Computed values

With r²SCAN, we obtain for orthorhombic B1 Ca1 Y1 (space group Cmcm, #63) a Drude plasma frequency of 2.30 eV, an RMS Fermi velocity of 3.10 ×10⁵ m/s, a ρ0λ product of 35.2 ×10⁻¹⁶ Ω m², a plasma frequency along the direction where it is lowest of 0.66 eV, a maximum plasma energy ħω_p of 3.47 eV and a ρλ along the most favorable axis of 17.2 ×10⁻¹⁶ Ω m².